First-principles data

When solid Ru(C11H17)(C7H5F6) (C11H17 has SMILES CCc1c(C)c(C)[c-](C)c1C, C7H5F6 has SMILES C=C(C=C([CH2-])C(F)(F)F)C(F)(F)F) (molecular crystal, space group P21, 2 formula units per primitive cell) is calculated with rev-vdW-DF2 (remark: this method missed its lab check on differences between like compounds), the ZPE(gas) − ZPE(crystal) is -2.1 kJ mol⁻¹.
We ran DFT-r2SCAN on O interstitial near the SiO<sub>2</sub>–Si(110) interface (4.8 Å into the amorphous SiO2 from interface 1, bonded to 2 Si at charge 0, bonded to 2 Si at charge -2, Fermi level at the VBM of Si, against O2 molecules) (remark: one site in one model; the defect moves or rebonds away from this site; not checked against measurements) and found that its formation energy (q = 0) is 1.24 eV.
When the reaction Ru(dmpd)2* → Ru(dmpd)* + dmpd* on Ru(10-15) precovered with 5.9 O per nm² (1.69 nm² cell, dmpd: 2,4-dimethylpentadienyl) is calculated with RPBE//rev-vdW-DF2 (remark: the layer rearranges into a higher form than its reference, and a lower one may exist; the search may have missed a lower arrangement of the layer; only an estimate, as no saddle converged; DFT didn't follow the whole path; the top lies below the separated reactants or products), the transition-state energy relative to the gas-phase reactant is 1.13 eV.
We ran DFT-r2SCAN on an O atom (bonded to 3 In and 1 Ga at 1.87 to 2.31 Å) in amorphous In-Ga oxide (In:Ga = 1:1) (defect-free, quenched sample 7) (remark: such values missed their lab check; a learned potential made the glass) and found that its NQCC C_Q for ¹⁷O is 2.02 MHz and its asymmetry parameter η of the electric field gradient tensor is 0.54.